formula & space group & method & calculated band gap Eg [eV] \\
\hline
Nb2V2C3 & C2/m & LDA & 0.00 \\